Compound, Symmetry, System, lab value, Method, Result
CaMg2As2 (calcium magnesium arsenide), "P-3m1, #164", -, -, HSE06@PBE, calculated band gap 1.94 eV
tellurium (Te), "C2/m, #12", -, "Te (metallic, P3121): density 6.25 g/cm³ (293 K)", PBE+D3(BJ), crystallographic density Dx 6.820 g/cm^3; nearest-neighbor distance averaged over all atoms 3.122 Å; unit cell dimension a 7.622 Å; b lattice parameter 4.439 Å; unit-cell edge length c 5.510 Å; angle β between the conventional lattice vectors a and c 90.32 °
HfPN3, "Amm2, #38", -, -, DFT-PBEsol, formation energy per atom -1.00 eV atom⁻¹
ordered VSe0.5Te0.5, "C2/m, #12", -, -, PW91, DOS within ~0.2 eV of EF 0.966 states/eV per atom; spin polarization near the Fermi level 54.76 %; largest on-site spin moment 2.021 μB
anhydrite (calcium sulfate), "Cmcm, #63", "biaxially strained by -2.4% in the (001) plane, cell otherwise fixed", -, DFT-PBEsol, me* 0.53 m₀
ordered Ta0.5Nb0.5P, "Imm2, #44", under uniaxial strain of +1.5% in the [010] direction, -, DFT-PBE, mean atomic volume 16.0 Å3/atom
InGa5N6 (indium gallium nitride), "Cm, #8", +1.5% (001) biaxial strain, -, GFN1-xTB (tight binding), mean atomic volume 13.8 Å3/atom
Bi3Ta2N3O4, I-4m2, -, -, PW91, calculated band gap 0.00 eV